Compound, Space group, Method, Lowest optical phonon at the zone centre (negative if imaginary) [cm⁻¹]
trigonal Bi2Cd2Sr, "P-3m1, No. 164", DFT-LDA, 36.37